Simulation summary

| Formula | Symmetry | Theory | Remark | Result |
|---|---|---|---|---|
| InKH2F4 | No. 97 | r2SCAN meta-GGA | - | harmonic mean of the directional hole effective masses 0.933 m0 |
| RbLiZrF6 | P312 | r2SCAN+rVV10 | doubtful | harmonic mean of the directional hole effective masses 5.790 m0 |
| Ca2InO3F | P4/nmm | DFT (PBEsol) | - | harmonic mean of the directional hole effective masses 0.839 m0 |
| Zn2Cd3S4Te | No. 44 | optPBE-vdW | doubtful: the gap is so narrow that the bands may be inverted | harmonic mean of the directional hole effective masses 0.550 m0 |
| TlMn2AgTe4 | No. 121 | r2SCAN meta-GGA | - | harmonic mean of the directional hole effective masses 0.417 m0; maximum local spin moment 4.436 μ_B |
| Ag2B2Te2SSe | No. 5 | MGGAC | - | harmonic mean of the directional hole effective masses 0.510 m0 |
| In3Al2P2As3 | Imm2 | MS0 | - | harmonic mean of the directional hole effective masses 0.206 m0 |
| Ba2CN2Cl2 | No. 12 | SG4 | doubtful | harmonic mean of the directional hole effective masses 5.249 m0 |
| PbTlTeCl | No. 160 | DFT (PBEsol) | - | harmonic mean of the directional hole effective masses 0.258 m0; Voigt–Reuss–Hill shear modulus 10.43 GPa; isotropic Young's modulus in the Voigt–Reuss–Hill (VRH) scheme 27.94 GPa; single-crystal elastic constant C11 42.51 GPa; single-crystal elastic constant C12 22.29 GPa |
| Sn2LiKBr6 | No. 146 | DFT (PBEsol) | - | harmonic mean of the directional hole effective masses 0.428 m0; single-crystal elastic constant C11 20.40 GPa; single-crystal elastic constant C12 18.25 GPa; single-crystal elastic constant C13 16.51 GPa; single-crystal elastic constant C33 25.67 GPa |
| SnIn2TeO8 | No. 65 | rev-vdW-DF2 | - | harmonic mean of the directional hole effective masses 1.551 m0 |
| CaBaAs2 | No. 187 | r2SCAN meta-GGA | doubtful: the gap is so narrow that the bands may be inverted | harmonic mean of the directional hole effective masses 0.686 m0 |
| InAl2AsPSb | C2 | N12 | doubtful | harmonic mean of the directional hole effective masses 0.320 m0 |
| Al5NP4 | No. 160 | MVS | - | harmonic mean of the directional hole effective masses 0.446 m0 |
| InGa2Sc2N5 | No. 71 | r2SCAN+D3(BJ) | doubtful | harmonic mean of the directional hole effective masses 0.487 m0 |
| ZnCsAs | No. 12 | DFT (PBEsol) | doubtful | harmonic mean of the directional hole effective masses 0.285 m0 |
| OsRbF6 | No. 166 | DFT-LDA | doubtful | harmonic mean of the directional hole effective masses 7.460 m0 |
| PdRb2Cl4 | No. 123 | DFT (PBEsol) | doubtful | harmonic mean of the directional hole effective masses 4.830 m0 |
| Pb5STe4 | No. 160 | HLE17 | - | harmonic mean of the directional hole effective masses 1.081 m0 |
| BaHN | Pnma | DFT (PBEsol) | doubtful | harmonic mean of the directional hole effective masses 0.748 m0 |
| Sn2NaAgI6 | No. 146 | WC | - | harmonic mean of the directional hole effective masses 0.532 m0; Voigt–Reuss–Hill shear modulus 4.34 GPa; isotropic Young's modulus in the Voigt–Reuss–Hill (VRH) scheme 12.27 GPa; single-crystal elastic constant C11 26.14 GPa; single-crystal elastic constant C12 19.23 GPa |
| Al4Ga3InP8 | No. 160 | DFT-LDA | - | harmonic mean of the directional hole effective masses 0.406 m0 |
| Ga6Ca4O13 | No. 217 | r2SCAN meta-GGA | doubtful | harmonic mean of the directional hole effective masses 6.981 m0 |
| TaCu3SeS2Te | No. 8 | r2SCAN+D3(BJ) | - | harmonic mean of the directional hole effective masses 0.587 m0 |